formula	symmetry	system	theory	remark	result
NiAs-type SnIr	-	-	hybrid DFT (HSE06)	doubtful: it includes the strain energy of another functional's geometry	formation energy -0.4 eV atom⁻¹
Au2Sn	I4/mmm	-	HSE12+SOC	-	theoretical bandgap energy 0.0 eV
Bi5Y3O4	C2	on the lattice of Y3Sc5O4	hybrid DFT (HSE06)	-	theoretical bandgap energy 0.0 eV
B1 strontia	-	-1.6% biaxial strain in the (001) plane	DFT (r2SCAN)	-	total energy per atom referenced to zero strain 6.041 meV per atom; mean biaxial stress (tension positive) -3.673 GPa
LiCsBr2	P4/mmm	-	DFT (PBEsol)	-	mass per unit volume 3.295 g/cm³; average nearest-neighbor distance ⟨dNN⟩ 3.348 Å; mean bond length at the Li site for 6-fold coordination 3.355 Å; mean bond length at the Cs site for 6-fold coordination 3.355 Å
Ag2GeSeTe	P21/m	-	DFT (PBEsol)	-	isotropic shear modulus μ (Hill approximation) 15.84 GPa; VRH Young's modulus 42.40 GPa; isotropic Poisson ratio (VRH) 0.339; isotropic aggregate VP 3.011 km s⁻¹; aggregate shear-wave velocity VS 1.487 km s⁻¹; elastic-constant Debye temperature TD 174.9 K
In2SrSe4	I422	on the lattice of CaIn2Se4	r2SCAN+D3(BJ)	-	theoretical direct gap Eg,dir 2.324 eV
ZnMg2PbSe4	Pm	on the lattice of PbCd2ZnSe4	DFT (r2SCAN)	-	theoretical bandgap energy 1.3 eV